{"formula": "CrRu3", "sg": "No. 44", "case": "neutral Ru on the Cr site, 36-atom cell, Cr-rich", "xc": "r2SCAN+rVV10", "defect formation energy [eV]": -0.55}
{"formula": "Fe2AgS3", "sg": "Cmce", "case": "Cd substituting for Ag, 1 in 4", "xc": "r2SCAN+rVV10", "density of states within about 0.4 eV of the Fermi level [states/eV per atom]": 0.678}
{"formula": "ScMnAlS4", "sg": "Imma", "xc": "AM05", "largest spin moment on one atom [μB]": 4.205}
{"formula": "trirutile WV2O6", "case": "Cd atom occupying a W lattice site, 1 in 4", "xc": "HSE06", "remark": "doubtful: the cell isn't fully relaxed", "density of states within about 0.4 eV of the Fermi level [states/eV per atom]": 0.051, "spin polarisation near the Fermi level [%]": 99.99, "net spin moment of the cell [μB]": 12, "largest spin moment on one atom [μB]": 1.641}
{"formula": "Ta2NbWS8", "sg": "No. 25", "case": "neutral vacant Ta site (site 2 of 2), 24-atom cell", "xc": "optB88-vdW", "density of states within about 0.4 eV of the Fermi level [states/eV per atom]": 0.523}
{"formula": "MoO2(311) surface", "sg": "No. 225", "case": "8.9 Å film", "xc": "r2SCAN+D3(BJ)-ATM", "net moment [μB/atom]": 0.67}
{"formula": "In2Ga3P5(100) surface", "sg": "No. 119", "case": "5.9 Å film", "xc": "r2SCAN", "surface energy [J/m2]": 0.86}
{"formula": "Ca2Rh3NiGa4", "sg": "P-4m2", "case": "neutral Ca interstitial, 30-atom cell", "xc": "PBEsol", "density of states within about 0.4 eV of the Fermi level [states/eV per atom]": 0.431}
{"formula": "CoPd2Al3(110) surface", "sg": "No. 123", "case": "4.1 Å film", "xc": "HSE06", "remark": "doubtful: it includes the strain energy of another functional's geometry", "surface energy [J/m2]": 1.40}
{"formula": "Sn4Cd4S4TeSe3", "sg": "No. 42", "xc": "MACE-MPA-0 (machine-learned potential)", "energy of formation [eV/atom]": -0.43}
{"formula": "UCu2Ge2(100) surface", "sg": "No. 139", "case": "7.9 Å film", "xc": "optB86b-vdW", "calculated band gap [eV]": 0.00, "lab value": "bulk UCu2Ge2 (ThCr2Si2 type, I4/mmm): band gap 0 eV (a metal, no gap)"}
{"formula": "Ti3TaCu2", "sg": "No. 123", "xc": "PBEsol", "bulk modulus [GPa]": 145}
{"formula": "ScSbSe2Te", "case": "neutral Te vacancy (next to 3 Sb) in a sheet, 30-atom cell", "xc": "HSE06", "remark": "doubtful", "ionization energy [eV]": 5.12}
{"formula": "La2Au4Ga3Si", "sg": "C222", "case": "In substituting for Au (site 1 of 3), 1 in 12", "xc": "PBEsol", "remark": "doubtful: it relaxed to a cell whose proportions differ from the given one's by over 8%", "substitution energy [eV]": 0.29}
{"formula": "Pd2Cd5In", "sg": "No. 156", "xc": "PBEsol", "calculated band gap [eV]": 0.00}
{"formula": "Ti3C", "sg": "No. 71", "xc": "r2SCAN", "volume [Å³/atom]": 14.6}
{"formula": "InGa3P2As2", "sg": "No. 115", "case": "neutral H at an interstitial site, 32-atom cell, from the pure elements", "xc": "LDA", "remark": "doubtful: it includes the strain energy of another functional's geometry", "defect formation energy [eV]": 1.17}
{"formula": "Ta2Mo13", "sg": "No. 2", "xc": "PBEsol", "density of states within about 0.4 eV of the Fermi level [states/eV per atom]": 0.565}
{"formula": "Ga5Al3AsSb7", "sg": "No. 25", "case": "neutral Ga on the Al site (site 2 of 3), 32-atom cell, from the pure elements", "xc": "r2SCAN+D4", "defect formation energy [eV]": 0.05}
{"formula": "SnPtS3Te", "sg": "No. 8", "case": "neutral Te on the Sn site (site 2 of 2), 24-atom cell, from the pure elements", "xc": "HSE06+D3(BJ)", "remark": "doubtful: it includes the strain energy of another functional's geometry", "defect formation energy [eV]": 1.97}
{"formula": "YRu2Ga2B", "sg": "No. 123", "case": "Au atom occupying a Ru lattice site, 1 in 8", "xc": "PET-OMat-S (machine-learned potential)", "substitution energy [eV]": 1.82}
{"formula": "InAlS3", "sg": "No. 36", "case": "nanosheet, 2 layers", "xc": "HSE06+D3", "cleavage energy [J/m2]": 0.22}
{"formula": "Ca2Pt3CuAl4", "sg": "No. 115", "case": "neutral vacant Ca site, 30-atom cell", "xc": "r2SCAN", "density of states within about 0.4 eV of the Fermi level [states/eV per atom]": 0.437}
{"formula": "GaVO4(110) surface", "sg": "No. 63", "case": "9.2 Å film", "xc": "HSE06", "electron affinity [eV]": 3.22}